| crystal | space group | system | functional | remark | density of states N(E) averaged over approximately EF ± 0.4 eV [states/eV per atom] |
|---|---|---|---|---|---|
| Y2Zr2N3 | P-1 | neutral Zr-on-Y antisite, 35-atom cell | r2SCAN meta-GGA | - | 0.359 |
| Ag4Cu3 | R-3m | neutral Ag vacancy (next to 12 Ag), 28-atom cell | r2SCAN+SOC | - | 0.267 |
| SnIn₃Ag₁₀Sb₂ | No. 6 | neutral In-site vacancy (V_{In}) (next to 12 Ag), 32-atom supercell | SOGGA | doubtful: a label or description may not fit the structure that was computed | 0.332 |
| Ru₅MoW₂Ta₂ | No. 10 | Co-for-Ru substitution (Co_{Ru}) (next to 2 Mo, 5 Ru, 2 Ta and 4 W), 1/15 substitution | r2SCAN meta-GGA | - | 0.581 |
| Pt₂Ru₃La₈ | No. 2 | neutral Pt-on-La antisite (Pt_{La}) (site 2 of 4), 26-atom supercell | HISS | - | 0.476 |
| ordered W₂.₅Mo₀.₅Al | No. 115 | Ge-for-Al substitution (Ge_{Al}), 1/8 substitution | BEEF-vdW | - | 0.434 |
| CrNb₂Ti₈Sb₅ | No. 5 | - | HSE12 | - | 0.480 |
| ZnRu₂V | No. 71 | - | HSE03 | - | 0.686 |